At the r2SCAN meta-GGA level, MoSr3N4 in C2/c shows an average Bader volume per Sr atom of 19.0 Å³, an average Bader volume per Mo atom of 12.1 Å³ and an average Bader volume per N atom of 20.3 Å³.

According to r2SCAN meta-GGA, Ba3Rh2Zn4 in C2/m has an average Bader volume per Ba atom of 29.0 Å³, an average Bader volume per Rh atom of 28.1 Å³ and an average Bader volume per Zn atom of 22.8 Å³.